DFT results

At the GGA-PBEsol level, Ta₂VSiC₄ (P3m1) (lattice parameters set to Ta₂NbSiC₄ values) shows a density of states within about 0.2 eV of the Fermi level of 0.568 states/eV per atom.